{"formula": "Mn2Ni3Si3", "sg": "P6_3/mmc", "xc": "DFT (r2SCAN)", "volume [Å³ per atom]": 11.7}
{"formula": "Au4Pd2V5", "sg": "I4/mmm", "xc": "DFT (r2SCAN)", "volume [Å³ per atom]": 15.6}